Calculated properties

the aqueous cleavage of the Ge-Ge bond of Ge(GeH3)(OH)2-GeH3 (a cluster model of germanium) by HF2⁻, 4 further explicit waters, etchant at 1 mol/L, associative path by B3LYP-D4/C-PCM (remark: this method missed its lab check; ωB97M-V's barriers for Ge and SiGe are far above those from measured etch rates) -> Gibbs energy rise at 25 °C (between the two points that set ωB97M-V's barrier) 119.7 kJ/mol
short-circuited Rh(111)/ZrO₂(001)/Rh(111) capacitor with a polar Pca2_1 film, 8 cation planes thick, fcc Rh strained to fit the film, abrupt single-domain model, polarization counted from cubic fluorite by PBEsol with a finer k-mesh on r2SCAN+rVV10 geometries (remark: the same calculation in r2SCAN+rVV10 missed its lab check; includes any change in the interface's bonding) -> change in the electron barrier on polarization switching (pointing away from the electrode minus toward it) -0.65 eV